{"compound": "PF* on Ru(0001)", "method": "rev-vdW-DF2", "remark": "this method missed its lab check", "ΔE_form with HF, PH3 and H2 gases as the energy reference [eV]": -2.69}